Compound; Case; Functional; Remark; Thermodynamic charge-state transition energy (+1/0) from the valence band top of SnO [eV]; Thermodynamic transition level (+1/0), energy below the conduction band edge of SnO [eV]; (+1/0) charge transition level above the a-Al₂O₃ VBM [eV]; Trap level (+1/0) below E_C of a-Al₂O₃ [eV]
O vacancy near the a-Al₂O₃/SnO(001) interface; 7.6-Å depth into SnO relative to interface 2, bonded to 4 Sn atoms; HSE06+D3(BJ); "one site in one model; one charge is only metastable; this method missed its lab check"; -0.06; 0.31; 3.12; 2.32